M06-SX gives Sr4MgZnAs4 in Cm a calculated band gap of 1.51 eV.
r2SCAN meta-GGA gives the (11-20) surface plane of hexagonal CaNi2Ga in P6_3/mmc, no. 194 (10.2 Å film) a surface energy of 1.43 J/m2.